According to RPBE, the Al vacancy on Al-terminated L12 Al3Sc(110) (non-reconstructed surface, lowest-γ termination) (remark: the same calculation in r2SCAN missed its lab check on pure metals' adatoms) has a migration energy barrier in the [001] direction of 0.73 eV, a diffusion activation energy Q = E_f + Em along [001], stoichiometric crystal at 300 °C of 1.04 eV, an activation energy for migration across [001] of 1.08 eV and a diffusion activation energy Q = E_f + Em across [001], stoichiometric crystal at 300 °C of 1.39 eV.
At the GGA-PBEsol level, diffusion of the Ir vacancy along the coincidence interface of IrAl(110) with Ta-terminated WC-type TaN(0001) (periodic interface cell with 9:16 surface cells, 5.9° between the lattices, TaN strain -0.4% × -4.2%) (remark: the same calculation in r2SCAN missed its lab check; an idealized interface) shows an energy barrier to migration along [001] of 3.60 eV, an energy barrier to migration along [1-10] of 3.60 eV, a lowest activation energy for migration along the boundary minus that in the bulk of -0.98 eV and a migration barrier in the easiest direction minus the bulk's, plus the segregation energy of -0.16 eV.
At the HSE level, interstitial He diffusion in Ge-I (path: the lowest for long-range travel, charge 0) shows an activation energy for migration of 0.60 eV.
According to GGA-PBEsol, diffusion of the Si vacancy along the coincidence interface of Si-terminated NiSi2(111) with Si-terminated 3C-SiC(111) (matched at 9:13 surface cells, rotated by 13.9°, SiC strained by 2.9% and 2.9%) (remark: the same calculation in r2SCAN missed its lab check; an idealized interface) has an energy barrier to migration along [-101] of 1.20 eV, an energy barrier to migration along [1-21] of 1.20 eV, a lowest activation energy for migration along the boundary minus that in the bulk of -0.04 eV and a migration barrier in the easiest direction minus the bulk's, plus the segregation energy of 0.11 eV.